Simulation summary

Crystal, Space group, Functional, Maximum M2 (longitudinal acoustic mode) [10⁻¹⁵ s³/kg], Maximum Brillouin figure of merit n⁷p²/(ρv) [10⁻⁹ m² s/kg], Pressure coefficient of the mean refractive index [10⁻³ per GPa], max. stress optical coefficient (SOC) [per TPa]
KCu2VS4, Ama2, r2SCAN+rVV10, 205.77, 3063.7, 56.12, 49.1